Computed values

With r2SCAN+rVV10, we obtain for the point defect Mo$_{\mathrm{Bi}}$ in monoclinic Bi1 Sb1 Te3 (P2/m, no. 10) (ordered phase of the alloy) a QTAIM charge of the Mo atom with the defect in the 0 charge state of 0.91 e.